Calculated properties

We ran GGA-PBEsol on a monoclinic W2NbCN2(100) slab (space group C2, no. 5) (film 9.1 angstroms in thickness) and found that its mean nearest-neighbour (NN) spacing is 2.105 Å, its vertical distance between the film's topmost and bottommost nuclei is 7.903 Å and its smallest interatomic separation is 2.037 Å.